compound & symmetry & functional & result \\
\hline
RbCuF$_5$ & P4/mmm & r2SCAN & Cu–F nearest-neighbor distance 1.76 Å; Rb–F nearest-neighbor distance 2.85 Å \\
ordered RuGa$_{0.25}$Al$_{0.75}$ & Pmmm & r2SCAN & VLT (10 nm film) 64 %; hyperbolic bandwidth 0.00 eV; mean imaginary dielectric constant ε₂ due to interband transitions at wavelengths of 800 to 2500 nm 7.8 \\
Sr$_2$Cu$_4$Ga$_3$Sn & P-4m2 & r2SCAN & volume-normalised absorption cross-section of a small spherical particle in water over 400–700 nm 28 μm²/μm³; volume-normalised absorption cross-section of a small spherical particle in water over 700–1350 nm 4.2 μm²/μm³ \\
Pd$_7$InGa$_2$ & I4/mmm & r2SCAN & V$_{zz}$(In) -1.99 ×10²¹ V/m²; η$_Q$(In) 0.00; absolute value of eQV_zz/h at the indium nucleus 37.1 MHz; max. NQR freq. (In) 6.19 MHz; V$_{zz}$(Ga) -0.60 ×10²¹ V/m²; η$_Q$(Ga) 0.00 \\